DFT results

rhombohedral Bi (space group R-3m), (0001) surface, t_film = 15.5 Å / WC (remark: doubtful) / density of states within about 0.2 eV of the Fermi energy 0.141 states/eV per atom
Fe₃Ni₂ (space group Immm), (0 0 1) surface, t_film = 19.7 Å / DFT (PBEsol) / density of states within about 0.2 eV of the Fermi energy 0.941 states/eV per atom / spin polarization P close to the Fermi level -45.97 % / maximum atom-resolved spin moment 2.604 μ_B
Ti₂GaAs₃ (space group P-6m2) / DFT (PBE) / density of states within about 0.2 eV of the Fermi energy 0.379 states/eV per atom / C11 91.27 GPa / C12 28.23 GPa / C13 31.56 GPa / C33 80.73 GPa / C44 -6.75 GPa
PdNb₂S₃Se₃ (space group Cm) / r2SCAN+D3(BJ) / density of states within about 0.2 eV of the Fermi energy 0.152 states/eV per atom
TiS, slab cut parallel to the (11-20) plane, with a thickness of about 11 Å / AM05 / density of states within about 0.2 eV of the Fermi energy 0.806 states/eV per atom
RuNiSi₄ (space group P4/mmm), (1 0 1) surface, t_film = 6.4 Å / r2SCAN meta-GGA / density of states within about 0.2 eV of the Fermi energy 0.375 states/eV per atom
Li₃Cd (space group Fm-3m), (1 1 0) surface, t_film = 11.6 Å / DFT (PBEsol) / density of states within about 0.2 eV of the Fermi energy 0.492 states/eV per atom
CrAu₄ (space group I4/m), (1 1 0) surface, t_film = 4.6 Å / DFT (PBE) / density of states within about 0.2 eV of the Fermi energy 0.536 states/eV per atom / spin polarization P close to the Fermi level 47.55 %